First-principles data

HfZr2TiO8 (space group Pmm2) by PBEsol0 (remark: doubtful: it includes the strain energy of another functional's geometry) => enthalpy of mixing ΔH_mix from the P-4m2 end members HfZr3O8 and HfTi3O8 29.64 meV per atom